DFT results

Within DFT-HSE06, LaRh2Si2 [I4/mmm] is found to have a ΔHf of -1.3 eV per atom.
RbAlI4O12 [C2] was studied in MACE-MPA-0 (machine-learned potential), where its ΔHf equals -1.0 eV per atom.
Hf3SnSe7Te [P3m1] was studied in r2SCAN+rVV10, where its ΔHf equals -1.2 eV per atom.
Mn5CoSn6 [Immm] was studied in DFT-HSE06 (remark: doubtful), where its ΔHf equals 0.0 eV per atom.